sinoite (Si2N2O), sodium-on-silicon substitution (Na_Si), substituted fraction x = 1/12
functional: DFT (r2SCAN)
substitution energy: 9.6 eV

orthorhombic Ba2Pt5Au5 [Pmmm], calcium-on-barium substitution (Ca_Ba) (next to 6 Au and 12 Pt), substituted fraction x = 1/4
functional: HLE17
mean density of states in a window of roughly ±0.4 eV centred on EF: 0.328 states/eV per atom

tetragonal MgSO4(110) surface [I41/amd], d_slab = 11.6 Å
functional: HISS
remark: doubtful: it includes the strain energy of another functional's geometry
γ_surf: 0.5 J/m^2

monoclinic Mg15Rh3CuHg2 [C2/m]
functional: DFT (r2SCAN)
formation enthalpy: -0.2 eV atom⁻¹